| formula | space group | theory | V/N [Å³ per atom] |
|---|---|---|---|
| Ni5InGa2 | I4/mmm | DFT-r2SCAN | 12 |
| Sc2Pd2In | Immm | DFT-r2SCAN | 19 |
| LaYIr2Ge4 | Immm | DFT-r2SCAN | 20 |
| BaCa2Zn4 | Immm | DFT-r2SCAN | 27 |